With DFT-LDA, we obtain for rutile TiO$_{2}$ with 2 In_Ti and 2 H_i per 8-f.u. cell (most stable configuration found, fully relaxed, Pm symmetry, ideal rutile axes, a ≤ b) (remark: not checked against measurements; undoped rutile TiO2 comes out much too soft; includes local shifts around the defects) a mean polar displacement of Ti along a of 0.002 Å, a mean polar displacement of Ti along b of 0.045 Å, a mean polar displacement of Ti along c of 0.000 Å and an ionic polarization from formal charges of 3.8 μC/cm².